Computed values

## copper (space group Fm-3m), interstitial O paired with Mo substituting for Cu, 108-site supercell
RPBE on rescaled r2SCAN geometries results
remark: not checked against measurements; only an order of magnitude, with no vibrational entropy
base-10 logarithm of the mass-action constant for pair formation at 100 °C (dilute solution, concentrations per host atom): 10.6
base-10 logarithm of the mass-action constant for pair formation at 400 °C (dilute solution, concentrations per host atom): 6.3